Simulation summary

compound, symmetry, case, theory, remark, result
Ti₄C₂O(001), C2/m, 4.6 Å film, BEEF-vdW, -, calculated E_gap 0.00 eV
Ti₈C₄N₃O, R3̄m, "neutral Ti monovacancy (next to 3 C and 3 N), 32-atom cell", HSE06 hybrid DFT, -, density of states within about 0.4 eV of the Fermi energy 0.221 states/eV per atom
TiNb₆Ga, Amm2, -, HSE03, -, density of states within about 0.4 eV of the Fermi energy 0.909 states/eV per atom
AlB2-type tantalum diboride(112̄0), P6/mmm, 6.2 Å film, DFT-LDA, -, density of states within about 0.2 eV of the Fermi energy 0.227 states/eV per atom
Cs2ZnSnTe4, I-42m, -, r2SCAN+D3(BJ)+SOC, -, calculated E_gap 0.86 eV
Fe4OF7, Imm2, "Os substituting for Fe (site 1 of 3), 1 in 12", r2SCAN meta-GGA, doubtful: it includes the strain energy of another functional's geometry, ΔE_sub 5.21 eV
Ga₃Al₂As₃Sb₂, Cm, -, DFT (PBEsol), -, formation enthalpy -0.25 eV atom⁻¹
Pd3Te2, Ibam, "(010) surface, 10.9 Å film", PBEsol+DMFT, -, largest persistent d-electron local moment in the paramagnet 0.035 Bohr magnetons; instantaneous d-shell moment (maximum over sites) 0.752 Bohr magnetons; effective mass enhancement 1.044